PBEsol gives tetragonal Ta4FeCo [I422, #97] an a-axis length of 6.027 Å, a length of lattice vector c of 4.998 Å, a theoretical density of 15.34 g/cc and a nearest-neighbor distance averaged over all atoms of 2.553 Å.
PBEsol gives trigonal LaRuBiO6 [P312, #149] a lowest optical-branch frequency at the BZ center (negative for an imaginary mode) of 72.20 1/cm.
PBEsol gives orthorhombic TaVAl [Imma, #74] an incompressibility of 184 GPa.
revTPSS gives trigonal ZrPt3S4Se4 [P3m1, #156] (remark: doubtful: it includes the strain energy of another functional's geometry) an E_form of -0.54 eV per atom.
r2SCAN gives monoclinic ZnGe4O9 [C2, #5] an effective mass of electrons of 0.29 m₀.
r2SCAN predicts that trigonal VWC [P31m, #157] has a calculated band gap of 0.00 eV.
HSE06 predicts that tetragonal KAlS2 [I-4m2, #119] has a calculated band gap of 3.68 eV.
HSE06 predicts that rhombohedral In5Al2P4As3 [R3m, #160] (remark: doubtful: it includes the strain energy of another functional's geometry) has an E_form of -0.41 eV per atom.
PBEsol gives rhombohedral In5N4P [R3m, #160] an elastic constant C33 of 204.5 GPa, an elastic constant C44 of 32.56 GPa, a VRH Poisson's ratio of 0.344, an estimated Vickers hardness (empirical correlation) of 5.925 GPa, a polycrystalline longitudinal elastic wave velocity vl of 5.079 km/s and a shear sound speed (polycrystalline) of 2.477 km/s.
r2SCAN gives tetragonal MoPtZn [P4mm, #99] a ρλ along the c-axis of 16.45 10⁻¹⁶ Ω m².
HISS predicts that orthorhombic Ag2CdSiSe2Te2 [Fmm2, #42] has a calculated band gap of 1.28 eV.
PBEsol gives orthorhombic BaIn2S2Se2 [Cccm, #66] an E_form of -1.07 eV per atom.
AM05 gives SrRhF6 [R-3] a total magnetic moment per atom of 0.13 Bohr magnetons per atom.
HSE06 gives monoclinic Zn3Cd2S2Te3 [Cm, #8] an E_form of -0.68 eV per atom.
HSE06 gives La2ZnGa [Pmm2] an incompressibility of 38 GPa.
TM gives tetragonal Fe8Co2GaSn [I4/mmm, #139] an electronic density of states near the Fermi level (within about 0.4 eV) of 0.761 states/eV per atom, a degree of spin polarisation around EF of -46.21 % and a maximum atom-resolved spin moment of 2.702 μ_B.